First-principles data

1. the reaction Mo(CO)* → Mo* + CO* on Mo(321): RPBE//rev-vdW-DF2 activation barrier from the adsorbed reactant 0.07 eV
2. wurtzite GaN alloyed with Y at 16.7% of the cation sites, (0001) film at +1% biaxial strain, one quasi-random Ga40Y8N48 cell: r²SCAN+rVV10 density 5.821 g/cm³, effective polar phonon frequency (perpendicular to c) 506 cm-1, effective polar phonon frequency (along c) 448 cm-1
3. aqueous HO$_2$⁻ etch step that breaks the Si-O bond of the SiO$_2$ model cluster Si(OH)F$_2$-OSiH$_3$ but not the etchant's O-O bond, 3 further explicit waters, etchant at 1 mol/L, associative path: ωB97M-V/SMD//B3LYP-D4 (remark: this method missed its lab check) gas-phase electronic part of the Gibbs energy barrier at 25 °C 101.6 kJ/mol, continuum solvation part of the Gibbs energy barrier at 25 °C -14.2 kJ/mol, zero-point part of the Gibbs energy barrier at 25 °C -10.5 kJ/mol, thermal enthalpy part of the Gibbs energy barrier at 25 °C -5.4 kJ/mol, entropic (-TΔS) part of the Gibbs energy barrier at 25 °C 13.3 kJ/mol
4. hydroxylated monoclinic ZrO2(-111), with 4.5 bridging OH per nm², C atom (in C7H11HfN; bonded to 3 H and N; one of 2 alike) of the adsorbed product of the step O-H* + O-Hf(C5H5)(NMe2)2* → (O)2Hf(C5H5)(NMe2)* + HNMe2 (earlier: HfCp(NMe2)3 binds at O-H and loses NMe2 as HNMe2), coverage 0.75 per nm²: r²SCAN ΔSCF on r²SCAN+rVV10 geometries (remark: not checked against measurements; the product may have lower forms) core-level C 1s binding-energy shift (relative to C bonded to 3 H and N in gaseous HfCp(NMe2)3) -0.54 eV, initial-state part of the C 1s shift (relative to C bonded to 3 H and N in gaseous HfCp(NMe2)3) 0.43 eV, final-state (screening) part of the C 1s shift (relative to C bonded to 3 H and N in gaseous HfCp(NMe2)3) -0.97 eV
5. parallel bilayer of SnS2 on HfS2 in AbC CaB stacking, sites lettered from the bottom, anions in capitals, strained to a common lattice: rev-vdW-DF2 (remark: not checked against measurements; sensitive to the choice of valence shells) energy relative to AbC AbC stacking 75.20 meV per unit cell, interlayer spacing between the facing atomic planes 3.565 Å
6. isolated slab with 6 metal-atom layers built from bulk antipolar Pbca Hf$_{0.5}$Zr$_{0.5}$O$_2$ in the (100) orientation, indexed on a 10.0 × 5.2 × 5.1 Å cell, Hf and Zr in alternate planes, 2×1 cell, bare: r²SCAN+rVV10 (remark: not checked against measurements) surface energy (mean of both faces) 2.1 J/m2, energy relative to the bulk monoclinic (P21/c) phase 600.3 meV per cation, energy of the crystal that it was cut from relative to the bulk monoclinic (P21/c) phase 21.6 meV per cation, magnitude of the difference between its faces' vacuum levels 0.00 eV
7. gas-phase dissociation SnMe3(OCH2CF3)⁺ → SnMe3 + OCH2CF3⁺ (rearranged): ωB97M-V//ωB97X-D3(BJ) (remark: not checked against measurements) dissociation energy at 0 K 2.68 eV
8. the reaction Ru(tmm)(CO)3* → Ru(CO)3* + tmm* on Ru(0001) precovered with 7.5 NH per nm², 1.59 nm² cell, tmm: trimethylenemethane: rev-vdW-DF2 (remark: the barrier may be too high, as the path starts above the reactants' lowest state; DFT didn't follow the whole path) Ru-C distance in the transition state (breaking bond) 2.16 Å, magnitude of the transition state's imaginary frequency (rigid slab) 135 cm-1, net Bader charge on the adsorbate in the transition state -1.45 e, zero-point correction to the forward barrier -0.06 eV